tetragonal tantalum oxynitride in No. 109 was studied in HSE06+D3, where its net magnetic moment equals 0.00 μB per atom.
Within r2SCAN, rhombohedral calcium titanate in No. 161 is found to have a net magnetic moment of 0.00 μB per atom.
Within r2SCAN, orthorhombic NaPZn in No. 62 is found to have a net magnetic moment of 0.00 μB per atom.
Within r2SCAN, orthorhombic PbS₃Zr in No. 62 is found to have a net magnetic moment of 0.00 μB per atom.
Within rev-vdW-DF2, ScOBr in Pmmn is found to have a net magnetic moment of 0.00 μB per atom.
monoclinic Br₁₄Pb₅Sr₃Te in No. 8 was studied in HSE06+D3, where its net magnetic moment equals 0.00 μB per atom.
Within r2SCAN, cubic AlP₃ in No. 204 is found to have a net magnetic moment of 0.00 μB per atom.
monoclinic HgRb₂Te₂ in No. 12 was studied in r2SCAN+rVV10, where its net magnetic moment equals 0.00 μB per atom.
delafossite AgLuO₂ in No. 166 was studied in r2SCAN, where its net magnetic moment equals 0.00 μB per atom.
Within PBEsol, trigonal IrPTh in No. 156 is found to have a net magnetic moment of 0.00 μB per atom.
Sc2TlC in R3m was studied in PBEsol, where its net magnetic moment equals 0.00 μB per atom.
2H-silicon carbide in No. 186 was studied in r2SCAN, where its net magnetic moment equals 0.00 μB per atom.
Within r2SCAN, tetragonal potassium tetrafluoroaluminate in No. 127 is found to have a net magnetic moment of 0.00 μB per atom.
hexagonal B₄CTc₃ in No. 187 was studied in r2SCAN, where its net magnetic moment equals 0.00 μB per atom.
Within r2SCAN+rVV10, rhombohedral Al₂MgSeTe₃ in No. 160 is found to have a net magnetic moment of 0.00 μB per atom.
cubic LiMgPdPt in No. 216 was studied in r2SCAN, where its net magnetic moment equals 0.00 μB per atom.
Within r2SCAN+D3, rhombohedral dibarium nitride in No. 166 is found to have a net magnetic moment of 0.00 μB per atom.
Within r2SCAN, AgF in Cmcm is found to have a net magnetic moment of 0.00 μB per atom.
Within r2SCAN, orthorhombic DyIrSi₂ in No. 63 (remark: 4f moments left out) is found to have a net magnetic moment of 0.00 μB per atom.
monoclinic Br₂Te₂Zr in No. 12 was studied in r2SCAN+rVV10, where its net magnetic moment equals 0.00 μB per atom.
BaInGa3 in I-4m2 was studied in r2SCAN, where its net magnetic moment equals 0.00 μB per atom.
Within r2SCAN, trigonal AsCsO₆Te in No. 149 is found to have a net magnetic moment of 0.00 μB per atom.
Within r2SCAN, hexagonal CaGaSn in No. 194 is found to have a net magnetic moment of 0.00 μB per atom.
Within PBEsol, rhombohedral C₂ScU in No. 166 is found to have a net magnetic moment of 0.00 μB per atom.
monoclinic LiS₂Sb in No. 9 was studied in r2SCAN, where its net magnetic moment equals 0.00 μB per atom.
C14 Laves phase Tc₂Th was studied in PBEsol, where its net magnetic moment equals 0.00 μB per atom.
Within r2SCAN, Pb2Bi in I4/mmm is found to have a net magnetic moment of 0.00 μB per atom.
orthorhombic BKLi₂O₃ in No. 38 was studied in r2SCAN, where its net magnetic moment equals 0.00 μB per atom.
trigonal Be₂MgP₂ in No. 164 was studied in r2SCAN+rVV10, where its net magnetic moment equals 0.00 μB per atom.
orthorhombic GeNiS in No. 31 was studied in r2SCAN, where its net magnetic moment equals 0.00 μB per atom.
Within r2SCAN, hexagonal Cu₂InY in No. 194 is found to have a net magnetic moment of 0.00 μB per atom.
rhombohedral AsNb₂S₂ in No. 160 was studied in r2SCAN, where its net magnetic moment equals 0.00 μB per atom.